Simulation summary

rVV10 predicts that Sn3CdO4 (P4mm) has a mean atomic volume of 18.6 Å³ per atom.